Within MACE-MPA-0+D3(BJ) (machine-learned potential), CuCrO2 (space group Cmcm) (P = 3 GPa) (remark: doubtful: it relaxed to a cell whose proportions differ from the given one's by over 8%) is found to have a highest zone-centre vibration of the computed cell of 667.3 cm⁻¹. Within PET-OMat-S (machine-learned potential), SrInSnH (space group P3m1) is found to have a highest zone-centre vibration of the computed cell of 1103 cm⁻¹. Within HSE06+D3(BJ), YFAt2 (space group Cm) is found to have a highest zone-centre vibration of the computed cell of 277.0 cm⁻¹. Within HSE, Li8PoTe3 (space group Pm-3m) is found to have a highest zone-centre vibration of the computed cell of 394.2 cm⁻¹ and an energy of mixing from Li2Po and Li2Te in the Fm-3m structure of 1.596 meV/atom. ordered AgGaS0.5Se1.5 (space group C2) was studied in r²SCAN, where its highest zone-centre vibration of the computed cell equals 338.1 cm⁻¹. Within r²SCAN, Sr3OS2 (space group P-3m1) is found to have a highest zone-centre vibration of the computed cell of 337.0 cm⁻¹. Ca3Cd2Al (space group P4/mmm) was studied in PET-MAD-S 1.6 (machine-learned potential), where its highest zone-centre vibration of the computed cell equals 212.4 cm⁻¹. Ac2Se2Te (space group P-3m1) was studied in GGA-PBEsol, where its highest zone-centre vibration of the computed cell equals 166.3 cm⁻¹. Within HSE, CsPbCl3 (space group Cmcm) is found to have a highest zone-centre vibration of the computed cell of 221.7 cm⁻¹. Within rVV10, Ta2O5 (space group C2/m) is found to have a highest zone-centre vibration of the computed cell of 887.5 cm⁻¹. Within rVV10, HgS (space group C2) is found to have a highest zone-centre vibration of the computed cell of 323.6 cm⁻¹. RbHgBiBr5Cl (space group P1) was studied in r²SCAN, where its highest zone-centre vibration of the computed cell equals 215.9 cm⁻¹ and its energy of mixing from RbHgBiBr6 and RbHgBiCl6 in the P312 structure equals -1.435 meV/atom. SrCdF4 (space group Cmc2_1) was studied in SevenNet-l3i5 (machine-learned potential), where its highest zone-centre vibration of the computed cell equals 429.3 cm⁻¹. Within PET-MAD-S 1.6 (machine-learned potential), ordered Cd0.25Hg0.75Te (space group Amm2) is found to have a highest zone-centre vibration of the computed cell of 149.5 cm⁻¹ and an energy of mixing from CdTe and HgTe in the P42/mnm structure of 1.642 meV/atom. Within PET-OMAD-S (machine-learned potential), CaIn2Zn3 (space group P4/mmm) is found to have a highest zone-centre vibration of the computed cell of 186.3 cm⁻¹. Within r²SCAN, Mg4TeS3 (space group P-43m) is found to have a highest zone-centre vibration of the computed cell of 344.9 cm⁻¹ and an energy of mixing from MgTe and MgS in the F-43m structure of 47.94 meV/atom. Within rVV10, ordered GaBr0.5Cl0.5 (space group Amm2) is found to have a highest zone-centre vibration of the computed cell of 292.2 cm⁻¹ and an energy of mixing from GaCl and GaBr in the Cmcm structure of 2.756 meV/atom. Within PET-MAD-S 1.6 (machine-learned potential), Cs2CuAgPo2 (space group P-4m2) is found to have a highest zone-centre vibration of the computed cell of 109.7 cm⁻¹. Within GGA-PBEsol, ordered GaP0.5Sb0.5 (space group I-42d) is found to have a highest zone-centre vibration of the computed cell of 353.1 cm⁻¹. Within HSE, ordered LiSn0.5Ge0.5SeS (space group Cm) is found to have a highest zone-centre vibration of the computed cell of 375.5 cm⁻¹. Within PET-OMat-S (machine-learned potential), RbNaAg2Se2Te4 (space group C2) is found to have a highest zone-centre vibration of the computed cell of 170.7 cm⁻¹. ordered Sn0.5Si0.5Se2 (space group P-1) was studied in r²SCAN+D3(BJ), where its highest zone-centre vibration of the computed cell equals 385.0 cm⁻¹. Within PET-OMat-S (machine-learned potential), Sc2HfAlC (space group P4/mmm) is found to have a highest zone-centre vibration of the computed cell of 589.0 cm⁻¹. Within r²SCAN, ordered CsK0.5Rb0.5Se (space group P-4m2) is found to have a highest zone-centre vibration of the computed cell of 107.5 cm⁻¹. ZnInAlSeS3 (space group P1) was studied in r²SCAN, where its highest zone-centre vibration of the computed cell equals 441.3 cm⁻¹ and its energy of mixing from ZnInAlS4 and ZnInAlSe4 in the I-4 structure equals 3.068 meV/atom. rutile HfO2 (space group P42/mnm) was studied in GGA-PBEsol, where its highest zone-centre vibration of the computed cell equals 787.3 cm⁻¹. Within MACE-MPA-0 (machine-learned potential), ordered Mg0.25Cd0.75Se (space group P-42m) (fixed MnCd3Se4 cell) is found to have a highest zone-centre vibration of the computed cell of 277.6 cm⁻¹. ordered Rh3As0.5P1.5 (space group Fmm2) was studied in PET-MAD-S 1.6 (machine-learned potential), where its highest zone-centre vibration of the computed cell equals 419.4 cm⁻¹. Within PBEsol+D3(BJ), Na7LiO4 (space group P-43m) is found to have a highest zone-centre vibration of the computed cell of 400.3 cm⁻¹. Within r²SCAN, ZrSnO4 (space group I4_1/a) is found to have a highest zone-centre vibration of the computed cell of 724.8 cm⁻¹. RbMgAsBr5Cl (space group P1) was studied in r²SCAN, where its highest zone-centre vibration of the computed cell equals 285.0 cm⁻¹ and its energy of mixing from RbMgAsCl6 and RbMgAsBr6 in the P312 structure equals -0.657 meV/atom. K2ThSnSeS3 (space group Pm) was studied in r²SCAN, where its highest zone-centre vibration of the computed cell equals 276.5 cm⁻¹ and its energy of mixing from K2ThSnSe4 and K2ThSnS4 in the P2/m structure equals 9.227 meV/atom.